Calculations on tetragonal yttrium disilicide with GAM yield a N(E) within ~0.2 eV of EF of 0.415 states/eV per atom.
With DFT (LDA), we obtain for Ni2Ag2In5Bi (P3m1) a N(E) within ~0.2 eV of EF of 0.478 states/eV per atom.